Calculated properties

At the RPBE//rev-vdW-DF2 level, the reaction Rh(PF3)2* → Rh(PF3)* + PF3* on Si-terminated MnP-type RhSi(011) (axes b < a < c) shows a forward barrier Ea,fwd, referenced to the adsorbed reactant of 1.44 eV.
According to r²SCAN+rVV10//rev-vdW-DF2, CHCHCHCHCH* → CHCHCCHCH* + H* on Mo(110) (remark: the same calculation in rev-vdW-DF2 missed its lab check) has a forward barrier Ea,fwd, referenced to the adsorbed reactant of 0.40 eV.
At the optB88-vdW//rev-vdW-DF2 level, COH* → OH* + C* on Ru(10-15) (remark: the same calculation in rev-vdW-DF2 missed its lab check) shows a forward barrier Ea,fwd, referenced to the adsorbed reactant of 0.34 eV.
According to optB88-vdW//rev-vdW-DF2, acetylacetonate release Zn(C₂H₅)(acac)* → Zn(C₂H₅)* + acac* on rhodium (111) (acac: acetylacetonate) (remark: the same calculation in rev-vdW-DF2 missed its lab check) has a forward barrier Ea,fwd, referenced to the adsorbed reactant of 0.16 eV and a transition-state energy relative to the gas-phase reactant of -2.21 eV.
According to RPBE//rev-vdW-DF2, CH₃CC* → CH₂CC* + H* on the Si-terminated tetragonal MoSi₂(112) surface (remark: the surface itself rearranges) has a forward barrier Ea,fwd, referenced to the adsorbed reactant of 1.86 eV.
According to optB88-vdW//rev-vdW-DF2, the conversion of Ta(NH₃)Cl₅* to Ta(HCl)(NH₂)Cl₄* on N-terminated ε-TaN(10-11) (remark: the same calculation in rev-vdW-DF2 missed its lab check; only an estimate, as no saddle converged; the top lies below the separated reactants or products) has a forward barrier Ea,fwd, referenced to the adsorbed reactant of 2.00 eV.
At the rev-vdW-DF2 level, HCO* → CO* + H* on the Si/Ti-terminated C54-TiSi₂(131) surface (lattice parameters a < b < c) (remark: this method missed its lab check) shows a forward barrier Ea,fwd, referenced to the adsorbed reactant of 0.63 eV.
According to r²SCAN+rVV10//rev-vdW-DF2, NH₃(ads) → NH₂(ads) + H(ads) on NiAl(110) with mixed Al/Ni termination (remark: the same calculation in rev-vdW-DF2 missed its lab check) has a forward barrier Ea,fwd, referenced to the adsorbed reactant of 1.20 eV and a transition-state energy relative to the gas-phase reactant of 0.22 eV.